{"formula": "amorphous InGaZnO4", "case": "Zn atom (neighbours O at 1.92, 1.97 and 1.98 Å; H at 1.65 and 1.75 Å; nearest metal Zn at 2.95 Å; 1.65 Å from the defect) at an O vacancy holding two H (charge +1; as two H on metals; the missing O was bonded to 3 In and 1 Zn; nearest metals Zn at 1.7 Å, In at 2.3 Å, In at 2.3 Å, In at 2.5 Å and Zn at 3.0 Å)", "xc": "r²SCAN", "remark": "a learned potential made the glass; the structure isn't a minimum in HSE06; the isotropic part lacks core polarization; this form is never the stable one in HSE06", "contact hyperfine coupling to the Zn-67 nucleus [MHz]": -65.9, "smallest-magnitude principal value of the ⁶⁷Zn hyperfine tensor [MHz]": -54.0, "principal ⁶⁷Zn hyperfine coupling constant of intermediate magnitude [MHz]": -59.6, "largest-magnitude principal value of the ⁶⁷Zn hyperfine tensor [MHz]": -84.3}